VNbO4 (Cmmm), uniaxial strain ε = +1% along [010] / PBE / average DOS within approximately ±0.2 eV of the Fermi level: 0.540 states/eV per atom / spin polarization near the Fermi level: 83.13 % / maximum site-projected spin moment: 1.596 μB / strain energy: 0.940 meV per atom / tension-positive uniaxial stress: 3.086 GPa
HfSiSe (P4/nmm), cell parameters taken from HfSiS / revPBE / average DOS within approximately ±0.2 eV of the Fermi level: 0.153 states/eV per atom